Simulation summary

Q: What does DFT (r2SCAN) give for BaNi3Ge2 (C2/m)?
A: The mean atomic volume is 18 Å³ per atom.

Task: estimate the r2SCAN+U result for cubic strontium manganese chromium oxide (SrMn3Cr4O12) (#204).
Answer: mean atomic volume 10 Å³ per atom

Task: estimate the DFT (r2SCAN) result for tetragonal manganese palladium arsenide (MnPd5As) (#123).
Answer: mean atomic volume 16 Å³ per atom

Q: What does r2SCAN+U give for Nd2CuGe2O8 (Cm)?
A: The mean atomic volume is 13 Å³ per atom.

Task: estimate the r2SCAN+rVV10 result for hexagonal cesium calcium sulfide (Cs6CaS4) (#186).
Answer: mean atomic volume 39 Å³ per atom

Task: estimate the DFT (r2SCAN) result for cubic Li2PtIn intermetallic (#216).
Answer: mean atomic volume 16 Å³ per atom

Task: estimate the DFT (r2SCAN) result for BaCa2MgAu4 (R-3m).
Answer: mean atomic volume 26 Å³ per atom

Task: estimate the DFT (r2SCAN) result for hexagonal francium thulium oxide (FrTmO2) (#194).
Answer: mean atomic volume 19 Å³ per atom